Calculated properties

Formula & Space group & Functional & Calculated band gap [eV] \\
\hline
RbTlSc₂Te₄ & No. 187 & HSE & 1.33 \\
Li₆PO₅Br & No. 216 & HSE & 7.04 \\